Calculated properties

KAlSi2S6 (I4/mcm) by r2SCAN+rVV10 → formation energy -1.08 eV/atom
CaY$_{4}$AgAlBi (Fmmm), neutral missing bismuth atom by r²SCAN → change of the net moment by a vacancy 0.00 μB
CdBON (R-3c) by HSE → calculated least direct gap 3.51 eV, calculated band gap with spin-orbit coupling 3.50 eV
Hf$_{2}$SbN$_{2}$ (C2/m) by r²SCAN → net magnetic moment 0.00 μB/atom
Mn$_{2}$Co$_{2}$RhSb$_{2}$ (P-4m2) by r²SCAN → net magnetic moment 0.00 μB/atom
Ba$_{8}$Hf$_{3}$Ta$_{4}$O$_{24}$ (P-3m1), (0001) surface by r²SCAN → ionization energy 5.04 eV
Ag3TaTe4 (P-43m), (100) surface by r²SCAN → ionization energy 4.47 eV
Cu$_{5}$ZnGe$_{5}$O$_{14}$(CO$_{4}$) (P1) by r2SCAN+U → density 3.58 g/cm³
V5B12 (C2/m), (114) surface by r²SCAN → surface energy 2.41 J/m2
KNaGa$_{2}$Ti$_{4}$O$_{12}$ (P-1), (001) surface by r2SCAN+rVV10 → semilocal ionisation energy 4.66 eV, semilocal electron affinity 1.09 eV
CaZnOS (P63mc), (20-21) surface by r²SCAN (remark: may be polar) → surface energy 0.83 J/m2
CuHf$_{3}$V$_{8}$O$_{24}$ (P-1) by HSE → volume 13.1 Å³/atom
Na$_{2}$LiBa$_{4}$AgTe$_{4}$F$_{4}$ (P222), (102) surface by r²SCAN → surface energy 0.45 J/m2
YSiTe3 (P21/c) by DD-RSH-CAM with spin-orbit coupling → calculated band gap 1.77 eV
Mg3Cr2O8 (Cmce) by r2SCAN+U → formation energy -2.37 eV/atom
La3Ag4Zn2As6 (P31m) by r²SCAN → net magnetic moment 0.00 μB/atom